Simulation summary

## C [Fd-3m], Br on C's site, charge +1, no free-carrier scattering
PBEsol (partly with r2SCAN force constants) + T-matrix and Boltzmann transport results
remark: the same calculation in r2SCAN missed its lab check on dopants that give free carriers; from a small supercell, whose images affect the defect strongly; the force constants are rough
lattice thermal conductivity κL (300 K, 1e17 defects/cm³): 2280 W/(m K)
lattice thermal conductivity at 300 K for a defect concentration of 1 × 10¹⁸ cm⁻³: 2090 W/(m K)
κph (T = 300 K, n_def = 1 × 10¹⁹ cm⁻³): 1350 W/(m K)
lattice thermal conductivity at 300 K for a defect concentration of 1 × 10²⁰ cm⁻³: 435 W/(m K)

## gaseous MoO⁻, quartet, anion of: molybdenum monoxide
r2SCAN-D4//ωB97X-D3(BJ) results
remark: the doublet is spin-contaminated, so the true gap may differ much; a ground state's spin is unsure
doublet-state electronic energy with respect to the quartet state: 0.16 eV

## first intermediate formed when aqueous HCl cleaves the Si-N bond of the silicon nitride model cluster SiF3-N(SiH3)2, 3 further explicit waters, etchant at 1 mol/L, its parts already together, associative path; at this point: adduct
B3LYP-D4/C-PCM results
interatomic distance r(Si-N) for the bond to the departing group: 1.729 angstrom
d(Si–O) of the new bond: 1.753 angstrom
bond angle between the newly attached and departing groups: 122 °

## monoclinic ZrO2 [P21/c, #14], H in an interstitial position (H_i), M_tot = 0 μ_B at q = +1, M_tot = 1 μ_B at q = 0
DD-r2SCAN results
remark: one charge is never the lowest (negative U)
donor level (+/0) above Ev: 5.47 eV
donor level (+/0) below Ec: 0.54 eV

## wurtzite CoO(0001) with 5.7 bridging OH per nm² (a model of native cobalt oxide), HfCl4 adsorbed on a full inhibitor layer of butanethiol (bound by BuSH + OH* → C4H9S* + H2O; 5.7 per nm²), less one molecule per cell,, 1.40 nm² slab cell, gas phase at 10 Pa
transition-state theory on optB88-vdW//r2SCAN+rVV10 results
remark: not checked against measurements; this method nearly closes the oxide's gap; with estimated vibrations
log10 θeq of the intact molecule at 250 °C, neglecting reactions: -5.1

## gaseous Ru(CO)(NH3)⁺, quartet, cation of: ammine(carbonyl)ruthenium
PBE0-D3(BJ)//ωB97X-D3(BJ) results
remark: a ground state's spin is unsure
doublet-state electronic energy with respect to the quartet state: 0.22 eV

## gaseous SiFCl2I, name: dichlorofluoroiodosilane
ωB97M-V//ωB97X-D3(BJ) results
E(cation, optimized) − E(cation, neutral geometry): -0.38 eV

## gas-phase reaction ZrCl3(OEt) → ZrCl3 + OEt
a collision-limit estimate on r2SCAN-D4//PBE0-D3(BJ) results
remark: not checked against measurements
maximum possible log10 k∞ at 200 °C, k∞ in s⁻¹: -32.6
maximum possible log10 k∞ at 300 °C, k∞ in s⁻¹: -23.6
maximum possible log10 k∞ at 400 °C, k∞ in s⁻¹: -17.2

## C6H6 on Ru(0001), lateral cell area: 1.59 nm²
r2SCAN+rVV10//rev-vdW-DF2 results
remark: not checked against measurements
integral adsorption energy per adsorbate at 0.6 nm⁻² (negative if bound): -2.84 eV
integral adsorption energy per adsorbate at 1.3 nm⁻² (negative if bound): -2.68 eV
integral adsorption energy per adsorbate at 1.9 nm⁻² (negative if bound): -2.55 eV
integral adsorption energy per adsorbate at 2.5 nm⁻² (negative if bound): -2.39 eV

## Si(100)-(2×1) with H-Si-Si-H surface dimers (one H per dimer atom), reaction Si-H* + MoCl5 → Si-Cl* + MoHCl4, 1.18 nm² slab cell, gas phase at 10 Pa
transition-state theory on HSE06-D3(BJ)//r2SCAN+rVV10 results
remark: r2SCAN+rVV10 missed its lab check on sticking probabilities
activation energy of the reaction from the adsorbed state, from the local Arrhenius slope at 250 °C: 0.72 eV
lg(k/s⁻¹) for the reaction starting from the adsorbed state, 250 °C: 5.1
log10 of the reverse rate constant in s⁻¹ at 250 °C: 6.1
log10 of the reactive sticking coefficient at 250 °C: -2.8

## low-quartz SiO2(0001), initially bare with surface Si-O-Si linkages, after 3.5 O per square nanometer are each substituted with 2 F, removal of one surface atom as SiF4(g), A = 1.44 nm² per surface cell
rev-vdW-DF2//r2SCAN+rVV10 results
remark: not checked against measurements; a rebuilt layer, which a real surface needn't reach; an upper bound
removal energy of the most easily removed site found, with surface species providing any ligands: 6.90 eV

## fluorinated wurtzite ZnO(0001), with 5.6 bridging F per nm², etch step *ZnF2 + *O + HF(g) + H2O(g) → *ZnF2-F + *O-H + H2O(g) (HF splitting its H-F bond over ZnF2 and O, with H2O as the proton's relay), A = 1.08 nm² per surface cell
ωB97M-V//r2SCAN+rVV10 results
remark: not checked against measurements; a higher saddle may lie on the way; other bonds change too; the barrier may be largely the molecule's release from another site; the polar slab has an unscreened field
overall barrier height with desorption, max(Ej − Ei) for state j after state i: 1.33 eV

## clean molybdenum (110) surface, reaction MoF6 → MoF4* + F* + F* (in which further bonds part too), 1.12 nm² slab cell, gas phase at 10 Pa
transition-state theory on r2SCAN+rVV10 results
remark: this method missed its lab check on sticking probabilities; other bonds change too; with estimated vibrations
log10(net TOF / s⁻¹) at 150 °C, without competing reactions: 4.2
log10(net TOF / s⁻¹) at 250 °C, without competing reactions: 4.2
log10(net TOF / s⁻¹) at 350 °C, without competing reactions: 4.2
log10(net TOF / s⁻¹) at 450 °C, without competing reactions: 4.1

## amorphous In-Ga oxide (In:Ga = 1:1), O atom (bonded to 2 In and 2 Ga; 2.88 Å from the defect) at an O vacancy (charge 0; the missing O was bonded to 3 In; nearest metals In at 1.7 Å, In at 1.9 Å, In at 2.6 Å, Ga at 3.4 Å and Ga at 3.5 Å)
r2SCAN results
remark: such values missed their lab check; a learned potential made the glass
¹⁷O QCC (C_Q): 3.13 MHz
asymmetry parameter of the nuclear quadrupole interaction: 0.47

## amorphous Al2O3 with 7.2 OH per nm², MoCl5 adsorbed on a full inhibitor layer of HCOOH (bound by HCOOH + OH* → CHO2* + H2O; 4.5 per nm²), 1.11 nm² cell
r2SCAN+rVV10 results
remark: one patch of a glass that a learned potential made; the slab has a lower form
nearest-neighbour distance from the molecule's Mo to inhibitor O: 2.13 angstrom
h(Mo) of the precursor above the uppermost heavy atom of the unperturbed layer: 1.0 angstrom
q_Bader of the adsorbed molecule: -0.14 e

## SiH2(CH3)2 adsorbed on Co(0001)
detailed balance with unit sticking on r2SCAN+rVV10//rev-vdW-DF2 results
remark: the same calculation in rev-vdW-DF2 missed its lab check on binding energies; some starts fell apart, so it may be short-lived
common logarithm of the desorption rate coefficient k_des in s⁻¹ at 200 °C: 11.6
common logarithm of the desorption rate coefficient k_des in s⁻¹ at 300 °C: 12.1
common logarithm of the desorption rate coefficient k_des in s⁻¹ at 400 °C: 12.4

## 5-layer stack of WS2 in AbA BcB CaC AcA CbC stacking, stacking written from the bottom layer up, anion sites capitalized
r2SCAN+rVV10 results
remark: not checked against measurements
average electrostatic potential at the atoms of layer 5 relative to those of layer 4 (layers numbered from the bottom): -60.3 mV
areal density of electrons transferred upward from layer 4 to layer 5: 1.70 ×10¹² cm⁻²

## aqueous cleavage of the Ge-H bond of GeH(GeH3)2-H (a cluster model of germanium) by HF with HCl, 3 extra explicit H2O, [preassociated etchant] = 1 M, direct route, no adduct
ωB97M-V/SMD//B3LYP-D4 results
remark: this method missed its lab check; ωB97M-V's barriers for Ge and SiGe are far above those from measured etch rates
Gibbs free energy barrier at 25 °C (largest rise from the reactants or any preceding minimum): 120.6 kJ/mol
log10 k (Eyring, per bond, k in s⁻¹, 25 °C, 1 M preassociated etchant): -8.3

## wurtzite-structure AlN containing 25 at.% calcium and 25 at.% silicon relative to total cations, stress-free, Al24Ca12Si12N48 SQS supercell, one configuration, monodomain
PBEsol results
remark: not checked against measurements
piezoelectric coefficient e31: -0.50 C/m²
piezoelectric coefficient e15: -0.20 C/m²
e31,f piezoelectric coefficient of a substrate-clamped film: -1.07 C/m²

## gaseous Pt(SiH3)2Cl2(CO)
ωB97X-D3(BJ) results
remark: a species has a lower, rearranged form
permanent dipole moment: 5.55 D

## YVB4 [Pbam], r2SCAN structure, axes c < a < b
r2SCAN + spin-orbit coupling + Boltzmann transport with a constant relaxation time results
remark: the same calculation in r2SCAN missed its lab check on Hall coefficients for a constant mean free path; so anisotropic that a polycrystal's value can lie far from the mean
ordinary low-field Hall coefficient RH for B ∥ a at 295 K (negative for electrons): -31.7 ×10⁻¹⁰ m³/C
ordinary Hall coefficient R0 at 295 K in a weak field parallel to b (negative for electron-like carriers): -23.8 ×10⁻¹⁰ m³/C
ordinary Hall coefficient R0 in the low-field limit (T = 295 K, H ∥ c, negative for electrons): 14.3 ×10⁻¹⁰ m³/C
direction-averaged ordinary low-field Hall coefficient RH at 295 K (negative for electrons): -13.7 ×10⁻¹⁰ m³/C

## KZrS2 [R-3m], r2SCAN structure
PBEsol + Boltzmann transport with a constant mean free path results
remark: the same calculation in r2SCAN missed its lab check; the lattice has imaginary phonons at 295 K in one or more functionals; so anisotropic that a polycrystal's value can lie far from the mean
ordinary low-field Hall coefficient RH for B ∥ a at 295 K (negative for electrons): -2.99 ×10⁻¹⁰ m³/C
ordinary Hall coefficient R0 in the low-field limit (T = 295 K, H ∥ c, negative for electrons): -4.28 ×10⁻¹⁰ m³/C
direction-averaged ordinary low-field Hall coefficient RH at 295 K (negative for electrons): -3.42 ×10⁻¹⁰ m³/C

## Ga-doped zinc-blende Al0.75Sc0.25N (33.3% of cations replaced), unstressed, disorder represented by a single Al20Ga16Sc12N48 quasirandom cell
r2SCAN results
a-axis length: 4.539 angstrom

## ZrSi2 [Cmcm, #63], 0.2 at.% Si-rich
RPBE + dilute-defect thermodynamics results
remark: the same calculation in r2SCAN missed its lab check on diffusion in compounds
Ea^eff (V_Si, a axis, 300 °C), formation + migration: 2.71 eV
effective activation energy for Si interstitial-mediated diffusion along the a axis at 300 °C (formation + migration): 3.10 eV